Ga2Te2Se (Cc, No. 9) was studied in r2SCAN+rVV10, where its ΔE_f equals -0.46 eV per atom.
lead manganite (P2/c, No. 13) was studied in r2SCAN+U+rVV10, where its ΔE_f equals -1.55 eV per atom.